Compound  Space group  Theory  Remark  Result
Mo3Ge2Si4  P4/nmm, No. 129  r²SCAN  -  E_form -0.34 eV per atom
Co2Te3O12  Cmm2  r²SCAN  -  mean atomic volume 11.3 Å³ per atom
NiZn4  Im-3m, No. 229  r²SCAN  -  mean atomic volume 16.3 Å³ per atom
GdYBi16As6Te18  P1, No. 1  r2SCAN+rVV10  the magnetic order is undecided  magnetic moment 0.17 μB/atom